Task: estimate the PBEsol on r2SCAN geometries result for the recoil ejection of O from the surface of initially clean Ru(0001) surface with O at a coverage of 11.9 × 10¹⁴ cm⁻² (kick along the outward normal to the O atom, which has 3 O-Ru bonds to the surface and is outermost, 0.76 nm² cell at 0 K) (remark: the same calculation in r2SCAN missed its lab check on differences between elements' cohesive energies).
Answer: frozen-atom removal energy (to take neutral O far away with every atom frozen) 5.79 eV

Task: estimate the LAK on r2SCAN geometries result for a Ga atom (bonded to 4 O; 2.77 Å from the defect) at interstitial H (charge -1; as H on metal; nearest metals Ga at 1.5 Å, Ga at 2.7 Å, Ga at 2.8 Å, Ga at 3.2 Å and Zn at 3.3 Å) in amorphous InGaZnO4 with a low mass density of 5.53 g cm⁻³ (remark: such values missed their lab check; a learned potential made the glass; usually not the lowest form at this charge; includes a lasting rearrangement of the glass).
Answer: quadrupole coupling C_Q of ⁷¹Ga 17.3 MHz

Q: What does HSE06+rVV10 on r2SCAN+rVV10 geometries give for single Ca atom on free-standing monolayer 1H-MoSe2 with a V_MoSe3 vacancy complex (one Mo and three neighbouring Se, cut from the upper face) (remark: not checked against measurements; the saddle is unconfirmed; leaving the opening costs more)?
A: The barrier to pass through the sheet from where it lands (from above) is 0.77 eV and the barrier to pass through the sheet from where it lands (from below) is 0.60 eV.

Task: estimate the HSE06 on r2SCAN geometries result for an In atom (bonded to 6 O at 2.04 to 2.44 Å) in amorphous In-Zn-O with In:Zn = 5:1 (defect-free, quenched sample 7) (remark: such values missed their lab check, which had only other elements; a learned potential made the glass).
Answer: quadrupole coupling C_Q of ¹¹⁵In -390 MHz

Q: What does r2SCAN-D4//rev-vdW-DF2 give for solid La(C5Me5)2(C5HMe4) (C5HMe4 has SMILES Cc1c(C)c(C)[cH-]c1C) (molecular crystal, space group P-1, 4 formula units per primitive cell, hypothetical packing copied from the Dy analogue) (remark: the same calculation in rev-vdW-DF2 missed its lab check on differences between like compounds)?
A: The static sublimation energy (no vibrations) is 129.1 kJ/mol, the sublimation enthalpy at 298 K (estimated as the static energy minus 2RT) is 124.2 kJ/mol and the D4 dispersion part of the static sublimation energy is 95.4 kJ/mol.

Task: estimate the G0W0@ωB97X-D3(BJ)//ωB97X-D3(BJ) result for gaseous MoCl2I (name: dichloroiodomolybdenum) (remark: not checked against measurements).
Answer: binding energy of occupied level 13 (counted from the highest, with levels of like energy grouped) 13.7 eV, binding energy of occupied level 14 (counted from the highest, with levels of like energy grouped) 13.9 eV, binding energy of occupied level 15 (counted from the highest, with levels of like energy grouped) 21.2 eV and binding energy of occupied level 16 (counted from the highest, with levels of like energy grouped) 25.0 eV

Task: estimate the HSE06 result for the Ta–N complex (Ta_W–N_S) in 2H-tungsten disulphide (space group P6_3/mmc) (2H polytype, at the measured lattice, charge -1, Cs symmetry, local vibrational mode: the highest of 4).
Answer: harmonic wavenumber 627 cm-1

Task: estimate the PBEsol on HSE06 geometries result for Pt replacing Ga in zinc-blende gallium(III) arsenide (charge -2, spin 1/2, about Cs symmetry, nucleus: Ga with 4 As at 2.42 to 2.47 Å, 3.89 Å from the atom with the most spin) (remark: the isotropic part lacks core polarization).
Answer: isotropic ⁶⁹Ga hyperfine coupling a 105 MHz and axial ⁶⁹Ga hyperfine coupling b (A∥ = a + 2b) 3.88 MHz

Q: What does DD-RSH-CAM give for Be replacing Dy in C-type dysprosium(III) oxide (on the 8a site with 6 O neighbours at a mean 2.28 Å) (remark: this charge state isn't settled)?
A: The distance from the Be atom to its nearest neighbour, O (charge -1) is 1.58 Å and the displacement of the Be atom from the lattice site (charge -1) is 1.03 Å.

Task: estimate the PBEsol on HSE06 geometries result for Al on La's site next to a vacancy of O in hexagonal La2O3 (space group P-3m1) (charge +1, spin 1/2, on the O site with 6 La at a mean 2.73 Å, about Cs symmetry, nucleus: La with 6 O at 2.34 to 2.70 Å, with the most spin) (remark: the isotropic part lacks core polarization).
Answer: isotropic ¹³⁹La hyperfine coupling a 245 MHz and axial ¹³⁹La hyperfine coupling b (A∥ = a + 2b) 28.1 MHz

Q: What does ωB97M-V/SMD//B3LYP-D4 with no outer waters give for the aqueous conversion of [Cu(C2H3O3)(H2O)] (distorted T-shaped, singlet, ligand bound by 1 alcohol OH and 1 carboxyl O, protonated at coordinated alcohol O) to [Cu(C2H3O3)(H2O)2] (T-shaped, singlet, ligand bound by 1 carboxyl O, protonated at alcohol O) (balanced by liquid water; ligand, in any protonation state: glycolate) (remark: not checked against measurements)?
A: The standard Gibbs energy change at 25 °C is 1.0 kJ/mol.

Task: estimate the optB88-vdW//rev-vdW-DF2 result for adsorbed SiH4 reacting with adsorbed Br to give adsorbed SiH3 plus adsorbed HBr on the Si-terminated (110) surface of Mo3Si precovered with 7.4 Br per nm² (1.35 nm² cell) (remark: the same calculation in rev-vdW-DF2 missed its lab check on clean surfaces' barriers; the barrier may be too high, as the path starts above the reactants' lowest state; the layer rearranges into a higher form than its reference, and a lower one may exist; only an estimate, as no saddle converged).
Answer: activation barrier from the separately adsorbed reactants 3.59 eV

Q: What does r2SCAN with HSE06 band edges give for Co replacing Zn in cubic Zn4SeS3 (space group P-43m) (an ordered alloy) (remark: less sure for a partly filled d or f shell; the host's gap may be too narrow; this method missed its lab check)?
A: The transition level above valence band (0/-1) is 2.53 eV and the transition level below conduction band (0/-1) is 0.50 eV.

Q: What does LAK on r2SCAN geometries give for a Ga atom (bonded to 5 O; to 4 O without the defect; 3.79 Å from the defect) at an O vacancy with one H 3.0 Å away (charge -1; as H on metal; the missing O was bonded to 3 Ga; the metals nearest to the vacant site are Ga at 1.5 Å, Ga at 1.8 Å, Ga at 2.3 Å, Ga at 3.2 Å and Ga at 3.5 Å) in amorphous-phase Ga2O3 (remark: such values missed their lab check; a learned potential made the glass; metals trap two of the electrons)?
A: The quadrupole coupling C_Q of ⁷¹Ga is 16.5 MHz.

Task: estimate the r2SCAN+rVV10//rev-vdW-DF2 result for the reaction SiH2I2* → SiH2I* + I* on Ru/Si-terminated CsCl-type RuSi(110) precovered with 7.2 Cl per nm² (0.97 nm² cell) (remark: the same calculation in rev-vdW-DF2 missed its lab check on clean surfaces' barriers; the surface itself rearranges; any barrier to entering the layer is left out; only an estimate, as no saddle converged).
Answer: energy of the transition state relative to the gas-phase reactant -0.35 eV

Q: What does r2SCAN+rVV10 give for SiH3(NiPr2) adsorption on fluorinated rutile-phase SnO2(110) (4.7 F_t and 4.7 F_br per nm²) (coverage 0.78 per nm², intact) (remark: the gap nearly closes, so it's sensitive to the cell and method; at best metastable, as a reacted form is lower in r2SCAN+rVV10)?
A: The net Bader charge on the adsorbate is 0.97 e, the vacuum level shift on adsorption is -3.04 eV and the magnitude of the adsorbate's Hirshfeld spin moment is 0.97 μB.

Task: estimate the optB86b-vdW result for a 4-layer stack of GaS in AbbA CaaC BccB CbbC stacking (sites lettered from the bottom, anions in capitals) (remark: not checked against measurements).
Answer: calculated band gap 1.80 eV

Task: estimate the r2SCAN on HSE06 geometries result for Ni on Zr's site in monoclinic ZrO2 (space group P21/c) (charge -1, spin 1/2, about C1 symmetry, nucleus: Zr with 7 O at 2.05 to 2.30 Å, 3.8 Å from the atom with the most spin).
Answer: net spin on the atom (in its Voronoi cell) -0.001 electrons

Task: estimate the HSE06-D3(BJ)//r2SCAN+rVV10 result for the etch step CH3F(g) → CH3 (on 1 Sb) + F (on 1 Ga) (CH3F breaking its C-F bond) on uncovered GaSb (110) crystal face (1.58 nm² cell) (remark: its k-points omit Γ, so the gap may be too wide).
Answer: calculated gap of the thin slab with its surface states (before the step) 1.67 eV, highest occupied level of the slab (before the step, relative to vacuum) -5.24 eV, lowest unoccupied level of the slab (before the step, relative to vacuum) -3.57 eV, calculated gap of the thin slab with its surface states (at the transition state) 1.65 eV and calculated gap of the thin slab with its surface states (with the products adsorbed) 1.60 eV

Q: What does r2SCAN give for Na-for-W substitution in amorphous W36Si14N50 (mean over sites) (remark: not checked against measurements; a learned potential made the glass; only 2 sites gave a value; sites were chosen for an easy hop of the host's atom)?
A: The barrier to hop into a neighbouring W vacancy is 0.94 eV.

Task: estimate the r2SCAN result for an additional C atom in a-W4N (in one cell, at the highest saddle of the easiest endless path, with nearby atoms W 1.93, W 1.98, W 2.18, W 2.23, W 2.36 Å away) (remark: a learned potential made the glass).
Answer: imaginary vibrational frequency of C in the fixed host (lowest of three modes) 205 cm⁻¹, vibrational frequency of C in the fixed host (middle of three modes) 519 cm⁻¹ and vibrational frequency of C in the fixed host (highest of three modes) 952 cm⁻¹

Task: estimate the HSE06 on r2SCAN geometries result for a Zn atom (bonded to 4 O; 3.25 Å from the defect) at interstitial H (charge +1; as a hydroxyl; nearest metals Ga at 2.4 Å, Ga at 2.4 Å, Ga at 2.7 Å, In at 3.1 Å and Ga at 3.1 Å) in amorphous mixed oxide of indium, gallium and zinc in the atomic proportions 1:4:1 (remark: such values missed their lab check; a learned potential made the glass).
Answer: quadrupole coupling C_Q of ⁶⁷Zn 20.9 MHz

Q: What does PBEsol ΔSCF on r2SCAN+rVV10 geometries give for an F atom (in F3S, which has no bond to the surface; bonded to S; F-S 1.53 Å) of reacted SF6 (split into F3S (with no bond to the surface), 2 × F (on In) and F (on P)) on InP(110) (clean surface) (coverage 0.68 per nm²) (remark: not checked against measurements; other products may be lower; less sure, as electrons probably drifted into a level that the hole pulls down; a charge-transfer final state, so the main line may lie higher)?
A: The core-level F 1s binding-energy shift (relative to F bonded to S in gaseous SF6) is -1.76 eV.

Task: estimate the RPBE//rev-vdW-DF2 result for CH3CH adsorbed on Al/Cu-terminated η2-CuAl(001) (axes b < c < a) (remark: the same calculation in rev-vdW-DF2 missed its lab check).
Answer: formation energy (against CH4(g) and H2(g)) 1.97 eV

Task: estimate the r2SCAN result for the vacancy–C complex (V_Ru–C_i) in orthorhombic Ru2Si (space group Pnma) (vacancy on the 4c Ru site whose nearest neighbor is Si at 2.44 Å, in another hole beside the vacant site) (remark: not checked against measurements).
Answer: formation energy relative to that of another arrangement of the same pair -0.19 eV, formation energy relative to that of C's most stable site (extreme Ru-rich limit, where a native defect costs no energy) 1.14 eV, formation energy relative to that of C's most stable site (extreme Si-rich limit, where a native defect costs no energy) 0.45 eV and formation energy relative to that of C's most stable site (chemical potentials midway between their two extremes) 0.80 eV

Q: What does r2SCAN+rVV10 give for wz-AlN:Zn,Sn with 8.33% Zn and 8.33% Sn as percentages of all cation sites (stress-free, one quasi-random Al40Zn4Sn4N48 cell, uniform polarization reversal through the layered hexagonal structure)?
A: The volume per cation site (at the transition state) is 20.52 Å³, the c/a ratio (at the transition state) is 1.290 and the calculated band gap (at the transition state) is 2.53 eV.

Task: estimate the DD-PBE0 on HSE06 geometries result for Sr on Hf's site in monoclinic HfO2 (space group P21/c) (charge -1, spin 1/2, about C1 symmetry, nucleus: Hf with 7 O at 2.04 to 2.21 Å, 3.09 Å from the atom with the most spin) (remark: this charge is never the stable one).
Answer: net spin on the atom (in its Voronoi cell) -0.004 electrons

Q: What does collision-limit rate theory on ωB97M-V//ωB97X-D3(BJ) give for RhCl(PF3)2 + (CH3)3CNH2 → Rh((CH3)3CNH)(PF3)2 + HCl (protonolysis, gas phase) (remark: this method missed its lab check on rates; no saddle was found, and the real rate may be far lower; the pair may be trapped as a complex)?
A: The log10 of an upper bound on the reaction probability per collision (100 °C, high-pressure limit) is -12.3, the log10 of an upper bound on the reaction probability per collision (200 °C, high-pressure limit) is -10.1, the log10 of an upper bound on the reaction probability per collision (300 °C, high-pressure limit) is -8.7 and the log10 of an upper bound on the reaction probability per collision (400 °C, high-pressure limit) is -7.7.

Q: What does PBEsol at r2SCAN's lattice give for the vacancy–Be complex (V_N–Be_Ga) in α-gallium(III) nitride (charge +2, Cs symmetry, local vibrational mode: the 2nd highest of 5)?
A: The harmonic wavenumber is 786 cm-1.

Q: What does r2SCAN+rVV10 give for the reaction O-H* + AlMe3 → O-AlMe2* + CH4 (first ligand exchange) on a-Al2O3 with 7.2 OH/nm² (1.11 nm² cell) (remark: one patch of a glass that a learned potential made)?
A: The zero-point correction to the activation barrier (from the adsorbed state) is -0.10 eV, the zero-point correction to the transition-state energy (relative to the separated reactants) is 0.00 eV, the zero-point correction to the adsorption energy before reaction is 0.09 eV and the zero-point correction to the reaction energy (from the separated reactants to the separated products) is 0.07 eV.

Q: What does B3LYP-D4/C-PCM give for the intermediate in the aqueous cleavage of the Si-O bond of Si(OH)2-O in the ring Si(OH)2O(SiH2O)4 (a cluster model of SiO2) by F⁻ with NH4⁺ (3 further explicit waters, etchant at 1 mol/L, its parts already together, associative path; at this point: adduct)?
A: The Si-O distance (bond to the leaving group) is 1.764 Å, the Si-F distance (new bond) is 1.734 Å and the angle between the new bond and the bond to the leaving group is 178 degrees.

Q: What does LAK on r2SCAN geometries give for a Zn atom (bonded to 4 O; to 5 O without the defect; 2.38 Å from the defect) at an O vacancy holding one H (charge -1; as H on metal; the missing O was bonded to 5 Zn; nearest metals Zn at 2.0 Å, Zn at 2.0 Å, Zn at 2.2 Å, Zn at 2.4 Å and Zn at 2.5 Å) in amorphous Ga-Zn oxide (Ga:Zn = 1:5) (remark: such values missed their lab check; a learned potential made the glass; it may ionize in a larger cell; metals trap two of the electrons, and in HSE06 such forms are almost never as stable as charge +1)?
A: The quadrupole coupling C_Q of ⁶⁷Zn is -20.3 MHz.